DFT results

DFT (r2SCAN) run on ZnPt5Fe4 in P4/mmm finished: energy of formation = -0.4 eV/atom
DFT (r2SCAN) run on ZrHf5N5 in C2/m finished: energy of formation = -1.7 eV/atom
DFT (r2SCAN) run on Pd4SrTe2 in P4_2/mnm finished: energy of formation = -0.7 eV/atom
DFT (r2SCAN) run on CuHf2N in P6_3/mmc finished: energy of formation = -0.9 eV/atom
DFT (r2SCAN) run on GaGd3O6 in Cmc2_1 finished: energy of formation = -3.3 eV/atom
DFT (r2SCAN) run on Al3AgSb2Te2 in P-4m2 finished: energy of formation = -0.3 eV/atom
r²SCAN+rVV10 run on RbPbCl3 in Pnma finished: energy of formation = -1.8 eV/atom
DFT (r2SCAN) run on In2S5 in P21/c finished: energy of formation = -0.4 eV/atom
r²SCAN+U run on pyr-FeF3 finished: energy of formation = -2.6 eV/atom; vs expt.: FeF3 (R-3c): formation enthalpy -1041.8 kJ/mol (powder, 298.15 K, gas equilibrium measurements)
r²SCANh run on YBi16Sc15O48 in R3 finished: energy of formation = -2.5 eV/atom
DFT (r2SCAN) run on Ni3Co3Fe in R3m finished: energy of formation = 0.0 eV/atom
hybrid DFT (HSE06) run on V2Mg2O7 in C2/m finished: energy of formation = -2.6 eV/atom; vs expt.: V2Mg2O7 (phase not stated): formation enthalpy -2834.5 kJ/mol, or -2.6707 eV/atom (298 K)
r²SCAN+rVV10 run on SrRh4Bi12 in Im-3 finished: energy of formation = -0.3 eV/atom
r²SCAN+rVV10 run on Zn2HgSe3 in Cc finished: energy of formation = -0.6 eV/atom
DFT (r2SCAN) run on Zn17YLi in R3m finished: energy of formation = -0.2 eV/atom
r²SCAN+rVV10 run on Ta3Se4 in P6_3/m finished: energy of formation = -0.8 eV/atom
r²SCAN+rVV10 run on Ni2Ta9S6 in P-62m finished: energy of formation = -0.8 eV/atom
DFT (r2SCAN) run on Al35IrN36 in P3m1 finished: energy of formation = -1.5 eV/atom
optB86b-vdW run on SrCaPb in Pnma finished: energy of formation = -0.6 eV/atom
hybrid DFT (HSE06) run on Bi16O16(BO2F)(SO3)7 in P1, no spin finished: energy of formation = -1.3 eV/atom
DFT (r2SCAN) run on ZnNi6Ti in Cmmm finished: energy of formation = -0.2 eV/atom
HSEsol run on Ga15BiTe8Se32 in I-4 finished: energy of formation = -0.5 eV/atom
DFT (r2SCAN) run on Mo2Si in I4/mcm finished: energy of formation = -0.3 eV/atom
DFT (r2SCAN) run on Ga4Pd3Y2 in Pbcn finished: energy of formation = -0.8 eV/atom